Task: estimate the MACE-MPA-0 (machine-learned potential) result for VMoCo2Si2 [P-4m2].
Answer: energy relative to the composition-weighted average of VCoSi and MoCoSi in their F4̄3m forms 11.77 meV/atom